Crystal, Case, Theory, Remark, Mean bond length in cation layer 7 (counted from the face with the higher vacuum level) [Å], Mean bond length in cation layer 8 (counted from the face with the higher vacuum level) [Å]
antipolar Pbca Hf0.5Zr0.5O2 (201) slab in vacuum (8 cation layers), "hkl relative to a 10.0 Å × 5.2 Å × 5.1 Å cell, alternating Hf and Zr cation planes, each surface covered with 3 H2O per 75 Å² cell", r2SCAN+rVV10, not checked against measurements; sensitive to the arrangement of H, 2.142, 2.082